[SOGGA] Bi3SbS4O4 (Amm2) (remark: doubtful: the cell and its end members may not have kept one structure): mixing energy relative to BiSO and SbSO in the I4/mmm structure = -4.623 meV/atom
[hybrid DFT (HSE06)] orthorhombic BiSbS₂O₂ (Cmcm, No. 63) (remark: doubtful: the cell and its end members may not have kept one structure): mixing energy relative to BiSO and SbSO in the I4/mmm structure = -19.43 meV/atom